Computed values

Within DFT (r2SCAN), rhombohedral Ag3 Li3 O8 Sb2 (R3) (remark: doubtful: the cell and its end members may not have kept one structure) is found to have a ΔE_mix vs. P4̄3n Ag₃SbO₄ and P4̄3n Li₃SbO₄ of 26.26 meV/atom.